We ran HSE06 on MgCd5S3Te3 (space group P3m1, trigonal) (cell parameters taken from MgHg5S3Te3) and found that its computed band gap is 0.9 eV.

We ran HSE06 on Y2Pt2O5 (space group P42/m) and found that its computed band gap is 3.4 eV.